Calculated properties

Within ωB97X-D3(BJ), the complex of InHCl₂ with GeH₃Cl formed when InCl₃ and GeH₄ exchange ligands in the gas phase (multiplicity = 1) is found to have a Ge-Cl distance (bond that the reaction forms) of 2.22 Å and a Ge-Cl Mayer bond order (bond that the reaction forms) of 0.81.
the reaction of GeCl₄ with (CH₃)₃CNH₂ to form GeCl₃NHC(CH₃)₃ and HCl in the gas phase was studied in ωB97X-D3(BJ), where its Ge-Cl distance (reacting bond in the first reactant) equals 2.11 Å, its Ge-Cl Mayer bond order (reacting bond in the first reactant) equals 1.12, its Hirshfeld charge on the Ge in the first reactant equals 0.42 e, its H-N distance (reacting bond in the second reactant) equals 1.02 Å and its H-N Mayer bond order (reacting bond in the second reactant) equals 0.99.
Within ωB97X-D3(BJ), the gas-phase silylation GeCl4 + Si2Cl6 → GeCl3SiCl3 + SiCl4 is found to have a Ge-Cl distance (reacting bond in the first reactant) of 2.11 Å, a Ge-Cl Mayer bond order (reacting bond in the first reactant) of 1.12, a Hirshfeld charge on the Ge in the first reactant of 0.42 e, a Si-Si distance (reacting bond in the second reactant) of 2.31 Å, a Si-Si Mayer bond order (reacting bond in the second reactant) of 0.90 and a Hirshfeld charge on the Si at the reaction site in the second reactant of 0.24 e.